NdMnGe (P4/nmm) was studied in r²SCAN, where its ρ equals 6.94 g/cc, its ΔE vs. competing phases equals -33 meV atom⁻¹ and its D(E$_F$) equals 0.08 per eV per atom.
Within r2SCAN+rVV10, Sc$_3$InSe$_4$ (C2/m) is found to have a ρ of 4.80 g/cc, a ΔE vs. competing phases of 144 meV atom⁻¹, a cohesive energy per atom of 4.85 eV per atom and a D(E$_F$) of 0.31 per eV per atom.
Within r²SCAN, Mg3Ga2O4 (P-3m1) is found to have a ρ of 4.55 g/cc, a ΔE vs. competing phases of 72 meV atom⁻¹, a cohesive energy per atom of 4.77 eV per atom and a D(E$_F$) of 0.06 per eV per atom.
Within r²SCAN, Sr$_4$HfTiO$_8$ (P4/mbm) is found to have a ρ of 5.82 g/cc, a ΔE vs. competing phases of 16 meV atom⁻¹ and a cohesive energy per atom of 6.31 eV per atom.
CrAu$_7$Bi (Pmmn) was studied in r²SCAN, where its ρ equals 16.12 g/cc, its ΔE vs. competing phases equals 17 meV atom⁻¹, its cohesive energy per atom equals 3.33 eV per atom and its D(E$_F$) equals 0.35 per eV per atom.
AgNbSiS$_4$ (Amm2) was studied in r2SCAN+rVV10, where its ρ equals 4.14 g/cc, its ΔE vs. competing phases equals 46 meV atom⁻¹, its cohesive energy per atom equals 4.69 eV per atom and its D(E$_F$) equals 0.15 per eV per atom.
Bi3O2S2F (I4mm) was studied in r2SCAN+rVV10, where its ρ equals 8.19 g/cc, its ΔE vs. competing phases equals 13 meV atom⁻¹ and its cohesive energy per atom equals 3.78 eV per atom.
Within r2SCAN+rVV10, TiRu$_2$P$_3$ (P2$_1$/c) is found to have a ρ of 6.86 g/cc, a ΔE vs. competing phases of 43 meV atom⁻¹, a cohesive energy per atom of 5.69 eV per atom and a D(E$_F$) of 0.36 per eV per atom.
Within r2SCAN+U, Fe$_2$VO$_5$ (P4$_1$22) is found to have a ρ of 4.08 g/cc and a ΔE vs. competing phases of 57 meV atom⁻¹.
Cu2ZnO2 (P212121) was studied in r²SCAN, where its ρ equals 5.70 g/cc, its ΔE vs. competing phases equals 147 meV atom⁻¹ and its cohesive energy per atom equals 3.80 eV per atom.
TiSbO$_2$ (C222$_1$) was studied in r2SCAN+U+rVV10, where its ρ equals 5.29 g/cc, its ΔE vs. competing phases equals 61 meV atom⁻¹ and its D(E$_F$) equals 0.02 per eV per atom.
Within r²SCAN, MnTh$_2$N$_4$ (I4/mmm) is found to have a ρ of 10.53 g/cc, a ΔE vs. competing phases of -26 meV atom⁻¹ and a cohesive energy per atom of 6.39 eV per atom.